Simulation summary

| Compound | System | Functional | Remark | Result |
|---|---|---|---|---|
| SiHN(C(CH3)(NCH3))(CH3)(ads) on Ru(0001) | - | rev-vdW-DF2 | - | net Bader charge of the adsorbate -0.05 e; adsorption-induced work function change at a coverage of one adsorbate per 1.02 nm² -1.19 eV; highest harmonic vibrational frequency of the adsorbate 3029 cm-1 |
| MoH2Cp adsorbed on Mo(110) | - | rev-vdW-DF2 | - | net Bader charge of the adsorbate -0.54 e; adsorption-induced work function change at a coverage of one adsorbate per 1.12 nm² -0.52 eV; highest harmonic vibrational frequency of the adsorbate 3156 cm-1 |
| SiMe3(NMe2) adsorbed on amorphous SiO2 with 4.1 Si-CH3 per nm² | adsorbed as the whole molecule, 0.69 per square nanometre | r2SCAN+rVV10 | one small patch, and a learned potential made the glass | net Bader charge of the adsorbate 0.02 e; ΔE_vac on adsorption 0.04 eV |
| SiH3 adsorbed on the Ir(111) surface with 3.1 preadsorbed acetylacetonate ligands per nm² | 1.61 nm² cell, acac: acetylacetonate | rev-vdW-DF2 | a bond is so stretched that an adsorbate may be little more than its pieces; the layer rearranges into a higher form than its reference, and a lower one may exist; the layer has a lower arrangement that the search missed; the search may have missed a lower arrangement of the layer | net Bader charge of the adsorbate 1.01 e; change in work function due to adsorption 0.04 eV; highest harmonic vibrational frequency of the adsorbate 2069 cm-1 |